HSE12s run on HfIrRhIn in I-4m2 finished: volume = 16.6 Å³ per atom